First-principles data

tetragonal Zn<sub>5</sub>S<sub>2</sub>Se<sub>2</sub>Te [I-4m2, #119]
functional: PET-OMat-S (machine-learned potential)
lowest zone-centre optic mode frequency (negative when imaginary): 47.17 1/cm
direction-averaged lattice contribution to the thermal conductivity at room temperature: 8.281 W/(m·K)
κ<sub>L</sub> perpendicular to c at room temperature: 9.749 W/(m·K)
average lattice thermal conductivity of the isotopically pure crystal at room temperature: 8.565 W/(m·K)

tetragonal hafnium thorium chloride (HfThCl<sub>8</sub>) [I-4m2, #119]
functional: HSE06
lowest zone-centre optic mode frequency (negative when imaginary): 39.76 1/cm